First-principles data

compound & space group & case & observed & theory & remark & result \\
\hline
Zn3AuCaSr & Cm, No. 8 & - & - & LDA & doubtful: it includes the strain energy of another functional's geometry & energy of mixing from Ca2AuZn3 and Sr2AuZn3 in the Cm structure -3.792 meV/atom \\
(001)-oriented Mg2GeO4 surface & Fddd, No. 70 & 5.4 Å film & Mg2GeO4 (spinel, Fd-3m): optical gap 5.1 eV (film, spectroscopic ellipsometry) & PBEsol & - & calculated smallest direct gap 3.040 eV \\
D022 Al3Ti & I4/mmm, No. 139 & Sc at the Al position (site 1 of 2), 1 in 27 & - & LDA & doubtful: it includes the strain energy of another functional's geometry & substitution energy 0.50 eV \\
Al5InN5As & P3m1, No. 156 & neutral missing Al atom (site 4 of 5), 36-atom cell, from the pure elements & - & LDA & doubtful: it includes the strain energy of another functional's geometry & defect formation energy 3.71 eV \\
Sb6S4Te5 & C2/m, No. 12 & freestanding sheet, 1 layer & - & r2SCAN+D3(BJ) & - & electron affinity 4.62 eV \\
In2GaAlSb4 & P-4m2 & Si substituting for Ga, 1 in 4 & - & PET-OMAD-S (machine-learned potential) & - & substitution energy 0.87 eV \\
Ti2SiAsTe2 & P-4m2 & sheet, 1 layer & - & LDA & - & density of states within about 0.2 eV of the Fermi level 0.351 states/eV per atom \\
CaBa3 & Fm-3m, No. 225 & neutral missing Ba atom (next to 4 Ba and 4 Ca), 32-atom cell & - & HSE06 & - & density of states within about 0.4 eV of the Fermi level 1.306 states/eV per atom \\
(100)-oriented PdTe5 surface & P2/m, No. 10 & 15.3 Å film & - & HSE06 & doubtful: it includes the strain energy of another functional's geometry & surface energy 0.27 J/m² \\
In4AlP2Sb3 & Cm & (010) surface, 8.7 Å film & - & r2SCAN & - & surface energy 0.50 J/m² \\
Ta2ZnN4 & Fd-3m, No. 227 & - & - & LDA & - & volume 11.4 Å³ per atom \\
PdNb2Si2 & P4/mbm, No. 127 & - & - & HSE06 & - & density of states within about 0.4 eV of the Fermi level 0.431 states/eV per atom \\